Calculated properties

compound & system & theory & min. Ru-Ru bond distance [Å] & longest Ru–Ru bond [Å] & r(Ru_surf–Cl_ads) [Å] \\
\hline
bare Ru(0001) & surface Ru atom (bonded to 9 Ru, and to Cl of the adsorbate; level with the adsorbate-free surface's top heavy atom; one of 4 alike) beside intact adsorbed NbCl5, coverage 0.99 per nm² & r2SCAN+rVV10 & 2.57 & 2.76 & 2.54 \\